[r2SCAN] Cs6PbF8 (space group R-3): avg. Bader vol. (Cs) = 34.4 Å^3, avg. Bader vol. (Pb) = 21.0 Å^3, avg. Bader vol. (F) = 17.7 Å^3
[r2SCAN] cesium gold selenide Cs4AuSe (space group I41/amd, tetragonal): avg. Bader vol. (Cs) = 48.4 Å^3, avg. Bader vol. (Au) = 63.9 Å^3, avg. Bader vol. (Se) = 55.1 Å^3